Computed values

Compound	Space group	Case	Functional	Remark	Result
gas-phase reaction e + WO2Br2 → WOBr2 + O⁺ + 2e	-	-	r2SCAN-D4//ωB97X-D3(BJ)	not checked against measurements; a ground state's spin is unsure	thermochemical threshold E_th(0 K) 20.99 eV
ligand exchange [SnCl3(OH)(H2O)2] + Cl⁻ + H⁺ ⇌ [SnCl4(H2O)2] + H2O in water	-	-	ωB97M-V/SMD//B3LYP-D4 with 12 explicit outer waters plus a DLPNO-CCSD(T) correction found without them	not checked against measurements, and ωB97M-V/SMD's mean absolute error on binding constants is 1.8 log units	common logarithm of the reaction equilibrium constant at 25 °C 1.9
methylated amorphous SiO2 as a model for SiOCH, with 2.8 Si–CH3 nm⁻² and 1.4 OH nm⁻²	-	reaction O-H* + MoO2Cl2 → O-MoO2Cl* + HCl at a full inhibitor layer of trimethoxy(propyl)silane (bound by Si(nPr)(OMe)3 + H* → SiC5H13O2* + CH4O; 0.7 per nm²), in-plane cell area 1.45 nm², pressure of the gas 10 Pa	transition-state theory on rev-vdW-DF2//r2SCAN+rVV10	not checked against measurements; one patch of a glass that a learned potential made; the slab may have a lower form; with estimated vibrations	Arrhenius parameter E_a for the rate constant from the adsorbed state at 400 °C 1.13 eV; log10 of the rate constant from the adsorbed state in s⁻¹ at 400 °C 4.8; log10(k_rev/s⁻¹) at 400 °C 8.0; log10 of the reactive sticking coefficient at 400 °C -10.4
bare m-WO3(001) surface	-	ordered monolayer of the carboxylic acid C11H5F17O2 (R-COOH → RCOO* + H*, R = 1H,1H,2H,2H-perfluorodecyl, H* on a surface anion)	rev-vdW-DF2	this kind of calculation missed its lab check; at one density or more, protons moved, so the layer isn't quite the equation's product	packing density with the lower energy per molecule (1.84 vs. 3.69) 3.69 molecules/nm²
free pair of neutral ruthenium and thallium atoms	-	lowest-energy electronic solution found, interaction potential in units of the bare nucleus–nucleus Coulomb energy	scalar-relativistic r2SCAN	not checked against measurements; lacks spin-orbit coupling, which matters here	screening function χ at an internuclear separation of 1.8 Å 0.000294; screening function χ at an internuclear separation of 2 Å 7.81e-05; screening function χ at an internuclear separation of 2.2 Å -2.47e-05; screening function χ at an internuclear separation of 2.4 Å -6.69e-05
additional C atom in a-Ru50Ta50	-	in one cell, at the most stable site, with nearby atoms Ru 2.17, Ta 2.17, Ru 2.18, Ta 2.20, Ta 2.28, Ta 2.31, Ta 2.37 Å away	r2SCAN	a learned potential made the glass	carbon vibrational wavenumber in the fixed host (lowest of three modes) 512 cm^-1; intermediate of the three vibrational eigenfrequencies of the C atom in a static host 534 cm^-1; vibrational frequency ν_max of C (highest of 3 modes, fixed host) 605 cm^-1
ZrO2 (polar orthorhombic, No. 29) doped with Y on 6.25% of cation sites and F on 3.12% of anion sites	-	fully relaxed at zero stress, one Zr30Y2O62F2 special quasirandom structure, uniform switching path that exchanges the polar and spacer layers	PBEsol	not checked against measurements	transition-state energy for polarization switching, relative to the initial polar state 56.0 meV per formula unit; ΔE(reversed − initial), same dopant site occupancy 35.4 meV per formula unit; P_sp (half the switching charge along c) 51.2 μC/cm2
amorphous multicomponent oxide with In, Ga and Zn cations in a mole ratio of 4:2:3	-	O atom (bonded to 2 In, 1 Ga and 1 Zn; 2.27 Å from the defect) at an O vacancy (charge +2; the missing O was bonded to 2 In, 1 Ga and 1 Zn; nearest metals Zn at 2.0 Å, In at 2.2 Å, Ga at 2.3 Å, In at 2.6 Å and Zn at 3.1 Å)	r2SCAN	such values missed their lab check; a learned potential made the glass	electric quadrupole coupling constant C_Q of the O-17 nucleus 3.27 MHz; EFG tensor asymmetry 0.14
adsorbate-free Mo(110) surface	-	ordered monolayer of the sulfonic acid C18H38O3S (R-SO3H → RSO3* + ½ H2, R = octadecyl), coverage 4.77 molecules nm⁻², 1 per surface cell	BEEF-vdW on rev-vdW-DF2 geometries	this kind of calculation missed its lab check; such changes were mostly too negative	ΔΦ -2.89 eV
silicon occupying nickel sites at a Σ7 (321)/[-111] symmetrical tilt boundary in NiAl with the CsCl structure	-	solute coverage of 1.09 nm⁻²	PBEsol + Landauer transport	the same calculation in r2SCAN missed its lab check on pure metals' clean boundaries; may not be converged	change in specific resistance relative to the clean grain boundary 0.121 fΩ m²; RA product 0.830 fΩ m²; mean probability of electron backscattering at the interface 46.5 %; conductance per area from the Landauer formula 0.5604 ×10¹⁵ S/m²
MoF5 adsorbed on the Si-terminated Mo3Si(110) surface	-	-	detailed balance with unit sticking on optB88-vdW//rev-vdW-DF2	the same calculation in rev-vdW-DF2 missed its lab check on binding energies; some starts fell apart, so it may be short-lived	log10 k_des (s⁻¹) at 200 °C -11.0; log10 k_des (s⁻¹) at 300 °C -5.7; log10 k_des (s⁻¹) at 400 °C -2.1
Al(Me-amd) adsorbed on Al-terminated θ-CuAl2(001)	-	Me-amd: N,N'-dimethylacetamidinate	r2SCAN+rVV10//rev-vdW-DF2	the same calculation in rev-vdW-DF2 missed its lab check	formation energy w.r.t. Al(s) + CH4(g) + NH3(g) + H2(g) 3.33 eV
Ga	Cmcm, orthorhombic	-	r2SCAN + Boltzmann transport	the lattice has imaginary phonons at 295 K in one or more functionals	electrical resistivity due to phonon scattering at 373 K, current along a 15.3 uOhm cm; electrical resistivity due to phonon scattering at 373 K, current along b 12.8 uOhm cm; ρ_c(373 K), phonon-limited 9.95 uOhm cm; orientationally averaged phonon-limited resistivity at 373 K 12.3 uOhm cm
SZn	F-43m, cubic	undissociated screw dislocation, Burgers vector 1/2⟨110⟩, line along ⟨110⟩, core structure: shuffle set, in the middle of a six-membered ring, dipole array with cores 19 Å apart	r2SCAN	not checked against measurements	min. core bond angle 91 deg; maximum bond angle at the dislocation core 132 deg; lower bound of the signed atomic volume change (Voronoi, vs. bulk) at the core -2.6 %; max[(V_Voronoi − V_bulk)/V_bulk] over core atoms 1.0 %
free pair of neutral beryllium and vanadium atoms	-	spin-polarized (unrestricted), lowest state found	scalar-relativistic r2SCAN	-	twice the total spin projection (2S_z) at 2 Å 5
4H-CSi	P63mc, hexagonal	substitutional B on the C site adjacent to interstitial O, 4H polytype, charge 0, spin 1/2, on the hexagonal site of C, about Cs symmetry, nucleus: Si with 1 O at 1.63 Å and 3 C at 1.85 Å, 2.68 Å from the atom with the most spin	HSE06	this charge is never the stable one	net unpaired spin inside the atomic Voronoi polyhedron 0.018 electrons; N_s↑ − N_s↓ in the atom's PAW sphere 0.006 electrons; PAW-sphere p spin population of the atom 0.013 electrons; d contribution to the site's PAW-sphere spin magnetisation 0.004 electrons
(0001) surface of β-Si3N4 terminated by NH2 (6.0 nm⁻²) and NH (6.0 nm⁻²)	-	etch step (*N)2(*NH)SiBr + H2O(g) → (*N)2SiBr(OH)···*NH2 (H2O adding across the Si-N back bond (to *NH)), 1.50 nm² slab model	r2SCAN+rVV10	-	ΔE_ZPE, adsorbed reactant to TS -0.09 eV; zero-point energy correction to the TS energy with respect to the isolated reactants 0.01 eV; vibrational zero-point correction to ΔE_ads of the unreacted molecule 0.1 eV
NH2/NH3-terminated AlN(0001), with NH2 on 3/4 and NH3 on 1/4 of the topmost Al atoms	-	reaction Mo(MeCp)(CO)2(NO) → Mo(MeCp)(CO)(NO)* + CO (Mo(MeCp)(CO)2(NO) = dicarbonyl(methylcyclopentadienyl)(nitrosyl)molybdenum), slab cell with a surface area of 1.00 nm²	r2SCAN+rVV10	the polar slab has an unscreened field	Mo–N separation at the saddle point for the bond that forms 2.74 Å; d_TS(Mo–C) of the bond cleaved in the reaction 2.59 Å; lower limit of the transition-state imaginary frequency 55 cm^-1; ZPE correction to the transition-state energy, relative to the separated reactants -0.04 eV
Mg2Ir5BeB2	P4/mbm	r2SCAN structure	r2SCAN + spin-orbit coupling + Boltzmann transport with a constant mean free path	not checked against measurements	transverse Lorentz-force magnetoresistance Δρ/ρ (mean over three axes, B × MFP = 100 T nm) 5.2 %; transverse Lorentz-force magnetoresistance Δρ/ρ (mean over three axes, B × MFP = 1000 T nm) 140 %; longitudinal orbital magnetoresistance Δρ/ρ at Bℓ = 100 T nm, averaged over three axes 3.2 %; longitudinal orbital magnetoresistance Δρ/ρ at Bℓ = 1000 T nm, averaged over three axes 55 %
CH3CH2OH* → CH2CH2OH* + H* on Rh(111) precovered with 9.9 CO/nm²	-	lateral cell area: 1.01 nm²	harmonic transition-state theory on optB88-vdW//rev-vdW-DF2	the same calculation in rev-vdW-DF2 missed its lab check on clean surfaces' barriers; any barrier to entering the layer is left out	decadic logarithm of the reactive sticking coefficient at 300 °C in the absence of blocking by the layer -7.4
amorphous oxide of In and Ga in the atomic ratio 1:1	-	O atom (bonded to 1 In and 3 Ga; 2.99 Å from the defect) at interstitial H (charge +1; as a hydroxyl; nearest metals Ga at 2.4 Å, In at 2.6 Å, In at 2.6 Å, In at 2.9 Å and In at 3.2 Å)	r2SCAN	not checked against measurements; a learned potential made the glass; without the cell's charged background, about 0.2 eV higher per unit of positive charge; with the core hole its sign may differ	initial-state contribution to the O 1s binding energy shift from the average over O atoms in the defect-free film 0.11 eV; O 1s BE shift (initial state only, same atom, defective minus pristine) 0.37 eV
underdense amorphous InGaZnO4 of density 5.53 g/cm³	-	O atom (bonded to 2 In and 1 Zn at 1.85 to 2.10 Å), sample 2, generated by quenching, no defect introduced	r2SCAN	such values missed their lab check; a learned potential made the glass	electric quadrupole coupling constant C_Q of the O-17 nucleus 3.90 MHz; EFG tensor asymmetry 0.53
gaseous PtMe2(tmeda)	-	tmeda: tetramethylethylenediamine	PBE0-D3(BJ)	-	d_Pt-C (central atom-ligand bond) 2.019 Å; d_Pt-N (central atom-ligand bond) 2.204 Å; q_IAO of the central Pt 0.40 e; Bader charge of the central Pt atom 0.29 e
amorphous oxide of Ga and Zn in the atomic ratio 1:2	-	O atom (bonded to 1 Ga and 2 Zn; 2.59 Å from the defect) at interstitial H (charge -1; as H on metal; nearest metals Ga at 1.5 Å, Zn at 2.2 Å, Zn at 2.3 Å, Zn at 2.9 Å and Zn at 3.4 Å)	HSE06 on r2SCAN geometries	such values missed their lab check; a learned potential made the glass; usually not the lowest form at this charge	electric quadrupole coupling constant C_Q of the O-17 nucleus 4.68 MHz